At the HSE06 hybrid DFT level, SrFeRuO6 in P312 (remark: doubtful) shows a largest spin moment on one atom of 2.772 μB. According to mBJ, Cl2H4MnO2 in C2/m, No. 12 (uniaxial strain ε = -3% along [001]) (remark: not the ground state) has a largest spin moment on one atom of 4.527 μB. According to GGA-PBEsol, CaMn2Rb2Te4 in C2/m, No. 12 (constrained to the Cs2CaMn2Te4 lattice) has a largest spin moment on one atom of 3.962 μB. At the r2SCAN meta-GGA level, nickel selenate in Cmcm, No. 63 (remark: not the ground state) shows a largest spin moment on one atom of 1.709 μB. At the GGA-PBEsol level, β-nickel oxalate shows a largest spin moment on one atom of 1.539 μB and a median energy of the optical transitions of 5.259 eV. According to HSEsol, Ti3VS6Se2 in P3m1 (on the lattice of W3VS6Se2) has a largest spin moment on one atom of 1.085 μB. According to HSE12s, ordered Hf2Fe2CuRhAl0.5In1.5 in Fmm2, No. 42 (+1% biaxial strain parallel to (001), zero out-of-plane strain) (remark: doubtful) has a largest spin moment on one atom of 2.930 μB. Measurements on F5FeK2 (Pna21) find an ordered moment of 3 μB (for Fe, extrapolated to 0 K). At the B1WC level, F5FeK2 in P4/mmm, No. 123 shows a largest spin moment on one atom of 4.235 μB. At the HSE06 hybrid DFT level, CrGa2O8Te in Cmmm, No. 65 (-1.2% biaxial strain parallel to (001)) shows a largest spin moment on one atom of 2.111 μB. At the HSE06 hybrid DFT level, Br3MnTl in Pm-3m, No. 221 shows a largest spin moment on one atom of 4.514 μB. According to r2SCAN meta-GGA, CoF2H4O2 in C2/m, No. 12 has a largest spin moment on one atom of 2.738 μB. According to r2SCAN meta-GGA, Cs3RbRhO4 in Cm (+1.8% shear strain between [010] and [100]) has a largest spin moment on one atom of 1.625 μB, an energy relative to the unstrained cell of 0.271 meV/atom and a shear stress of 0.198 GPa.